CrMoO4 in C2/m
functional: r²SCAN+U
bulk elastic modulus: 153 GPa